Computed values

| Formula | Symmetry | System | Functional | Energy relative to the unstrained structure [meV per atom] | Shear stress σ_s [GPa] |
|---|---|---|---|---|---|
| Al₃Ga₂InN₆ | P3m1 | +3.38% shear strain between [1-100] and [0001] | MACE-MPA-0 (machine-learned potential) | 3.023 | 2.406 |